Simulation summary

Zn2CuNiSe4 in #121
functional: TASK
density of states within about 0.2 eV of the Fermi level: 0.671 states/eV per atom

BiScLa3Sb3 in #38
functional: HSE06
density of states within about 0.2 eV of the Fermi level: 0.082 states/eV per atom

BaZnGa2Al in I-4m2
functional: HSE06
density of states within about 0.2 eV of the Fermi level: 0.277 states/eV per atom

TiScBr6 in R-3, on the lattice of TiGaBr6
functional: rVV10
density of states within about 0.2 eV of the Fermi level: 0.626 states/eV per atom
spin polarisation near the Fermi level: 99.98 %
largest spin moment on one atom: 0.882 μB

PdSc2Sb3 in #115, -1.5% isotropic strain within the (001) plane
functional: r²SCAN
density of states within about 0.2 eV of the Fermi level: 0.544 states/eV per atom
energy relative to the unstrained cell: 5.143 meV/atom
mean in-plane stress, positive in tension: -2.420 GPa

FeUS3 in #63, uniaxially strained by +2.4% along [001], zero transverse strain
functional: PBEsol+SOC
density of states within about 0.2 eV of the Fermi level: 1.435 states/eV per atom
largest spin moment on one atom: 1.543 μB
largest orbital moment on one atom, in size: 1.892 μB

SrMoS3 in Pm-3m
functional: PBEsol
density of states within about 0.2 eV of the Fermi level: 0.505 states/eV per atom

Co3Ru3WTi in #115, under biaxial strain of +2% in the (100) plane, other dimensions fixed
functional: r²SCAN
density of states within about 0.2 eV of the Fermi level: 1.090 states/eV per atom
energy relative to the unstrained cell: 17.70 meV/atom
mean in-plane stress, positive in tension: 10.94 GPa

NiCoFe in #156, constrained to the RuCoNi lattice
functional: PBEsol+SOC
density of states within about 0.2 eV of the Fermi level: 1.228 states/eV per atom
largest spin moment on one atom: 2.549 μB
largest orbital moment on one atom, in size: 0.086 μB

Ga3NbV4 in #139
functional: MS1
density of states within about 0.2 eV of the Fermi level: 1.227 states/eV per atom

PtFeCaSi2 in #119
functional: OFR2
density of states within about 0.2 eV of the Fermi level: 0.404 states/eV per atom

Au3Mo in #166
functional: PBEsol
remark: doubtful
density of states within about 0.2 eV of the Fermi level: 0.671 states/eV per atom

D022-Ni3Ti
functional: TPSS
density of states within about 0.2 eV of the Fermi level: 0.775 states/eV per atom
mean Fermi velocity: 2.264 10⁵ m/s

MnNi6Ga in P-6m2
functional: PBEsol
density of states within about 0.2 eV of the Fermi level: 1.147 states/eV per atom
spin polarisation near the Fermi level: -26.37 %
largest spin moment on one atom: 3.083 μB

TiCuB in P-3m1, +1.5% biaxial strain in the (0001) plane
functional: PBEsol
remark: doubtful: the average over energy may be far from the value at the Fermi level itself, and can even change the other way
density of states within about 0.2 eV of the Fermi level: 0.441 states/eV per atom

Au6ZnGa in P-6m2
functional: HSE06
density of states within about 0.2 eV of the Fermi level: 0.221 states/eV per atom

CoTiSi in #189, under biaxial strain of -4.5% in the (10-10) plane, other dimensions fixed
functional: r²SCAN
density of states within about 0.2 eV of the Fermi level: 0.658 states/eV per atom
energy relative to the unstrained cell: 88.30 meV/atom
mean in-plane stress, positive in tension: -26.82 GPa

CuAg8 in #12, +1.5% isotropic strain within the (100) plane
functional: SG4
density of states within about 0.2 eV of the Fermi level: 0.257 states/eV per atom

ZnPd2NiSc4 in #166
functional: HSE06
density of states within about 0.2 eV of the Fermi level: 0.554 states/eV per atom
shear modulus (Hill average): 29.30 GPa
Young's modulus (Hill average): 80.41 GPa
elastic constant C11: 154.1 GPa
elastic constant C12: 84.80 GPa
elastic constant C13: 76.07 GPa

RhGe in #62
functional: r²SCAN
density of states within about 0.2 eV of the Fermi level: 0.454 states/eV per atom

CoRu3NbHf3 in #38
functional: BEEF-vdW
density of states within about 0.2 eV of the Fermi level: 0.520 states/eV per atom
spin polarisation near the Fermi level: 24.33 %
largest spin moment on one atom: 1.302 μB

Zn4CuAg in #12
functional: HISS
density of states within about 0.2 eV of the Fermi level: 0.162 states/eV per atom

Au2Mn in #139
functional: PBEsol
density of states within about 0.2 eV of the Fermi level: 0.314 states/eV per atom
mean Fermi velocity: 8.071 10⁵ m/s
spin polarisation near the Fermi level: 0.69 %
shear modulus (Hill average): 38.73 GPa
Young's modulus (Hill average): 107.2 GPa
elastic constant C11: 164.9 GPa

ZrTi2PbO6 in #225, at p = 8 GPa
functional: r²SCAN
remark: doubtful
density of states within about 0.2 eV of the Fermi level: 0.300 states/eV per atom
largest spin moment on one atom: 1.053 μB

1T-PdSe2, [0001]–[1-100] shear strain: +2.4%
functional: AM05
density of states within about 0.2 eV of the Fermi level: 0.414 states/eV per atom
mean Fermi velocity: 5.727 10⁵ m/s
energy relative to the unstrained cell: 0.777 meV/atom
shear stress: 0.561 GPa

BiY2O2 in #139, uniaxial strain ε = +1.2% along [100]
functional: OFR2
density of states within about 0.2 eV of the Fermi level: 0.128 states/eV per atom

Ni3BaSi in #129, constrained to the BaAu3Si lattice
functional: PBEsol+SOC
density of states within about 0.2 eV of the Fermi level: 1.398 states/eV per atom
largest spin moment on one atom: 0.261 μB
largest orbital moment on one atom, in size: 0.049 μB

ScHf2Mg2 in #139, constrained to the Mg2Hf2Ti lattice
functional: v2-sregTM
density of states within about 0.2 eV of the Fermi level: 1.018 states/eV per atom

ZnFeSr2O6 in #225
functional: SOGGA
density of states within about 0.2 eV of the Fermi level: 0.448 states/eV per atom
spin polarisation near the Fermi level: -81.59 %
largest spin moment on one atom: 2.283 μB

Ca2IrPtO6 in P-3m1
functional: r²SCAN
density of states within about 0.2 eV of the Fermi level: 0.624 states/eV per atom

ordered Ta0.5Nb0.5Ir3 in #187
functional: PBEsol
density of states within about 0.2 eV of the Fermi level: 0.341 states/eV per atom

Zn6CoMn in #225
functional: WC
density of states within about 0.2 eV of the Fermi level: 0.504 states/eV per atom
spin polarisation near the Fermi level: -19.15 %
largest spin moment on one atom: 2.399 μB